Calculated properties

DFT-r2SCAN predicts that the (100) surface plane of Hf2N (dihafnium nitride) (space group #58) (Hf-terminated, with N beneath) has a displacement of surface hafnium atoms away from the middle of the slab of -0.22 Å.
r2SCAN with HSE06 band edges predicts that SrP2 (space group #14) (remark: only lower bounds) has a p-type limit of E_F − E_V of -0.41 eV.
DFT-HSE06 predicts that the Mg–Si complex (MgSc–SiSc) in cubic scandium sesquioxide (space group #206) has an E_b (isolated defects minus complex) for Fermi level in the middle of the gap of 0.27 eV, an E_b (isolated defects minus complex) for Fermi level at the conduction band minimum of -0.07 eV and an E_b (isolated defects minus complex) for neutral defects of 4.92 eV.
DFT-r2SCAN predicts that Ti2Ir (001) (space group #139) (Ti-terminated, with Ir beneath) has a mean in-plane tensile surface stress of 2.0 N/m.
r2SCAN+rVV10 gives Bi3ScS6 (space group #148) a distance between the nearest scandium and sulfur atoms of 2.57 Å and a distance between the nearest bismuth and sulfur atoms of 2.67 Å.
DFT-r2SCAN gives Ti3Mn2In (101) (space group #123) (Ti-terminated, with TiIn beneath and, on the other side, Mn-terminated, with Mn beneath) a mean surface energy γ of 2.38 J/m2 and an azimuthally averaged mean surface stress (tensile > 0) of 2.2 N/m.
r2SCAN with HSE06 band edges gives substitutional S on the N site (SN) in alpha-trimagnesium dinitride (site 8a at 0 0 0, in the growth that favours it most) a defect formation enthalpy with the Fermi energy at midgap of 0.16 eV.
DFT-r2SCAN gives the (11-20) surface of SrZn2F6 (space group P-31m) (ending in 2 F over F) an E − E_VBM of occupied surface states of 0.43 eV and a mean in-plane tensile surface stress of 0.5 N/m.
DFT-r2SCAN gives a self-localized electron in AgScS2 (space group #164) (remark: no self-trapped carrier was found) a self-trapping energy of 0.00 eV.
r2SCAN+rVV10 gives the (10-12) surface of Ba3OS2 (space group P-3m1) (ending in Ba over S, from the bulk band edges) a VBM depth below vacuum of 4.3 eV.
r2SCAN with HSE06 band edges gives a vacant S site (VS) in Cu2GaAlSe2S2 (space group #5) (in the growth that favours it most) an E_f(q = -4, E_F = E_VBM) of 10.48 eV.
DFT-r2SCAN gives one silicon and one yttrium atom with their lattice sites swapped in Y2Si2O7 (YPS) (space group #11) (charge: 0) (remark: ends as another defect, in which an exchanged atom lies far from the site that it was given) a defect formation energy E_form of a closely spaced antisite pair of 5.10 eV.